First-principles data

Formula & Functional & Closest O(ads)–Rh(surf) contact [angstrom] & Closest C(ads)–Rh(surf) contact [angstrom] & O–C bond length in the adsorbate [angstrom] & Longest carbon-carbon bond length in the adsorbate [angstrom] \\
\hline
cyclo[C(O)CCHCHCHCCHCH] adsorbed on Rh(100) & rev-vdW-DF2 & 2.14 & 1.99 & 1.36 & 1.48 \\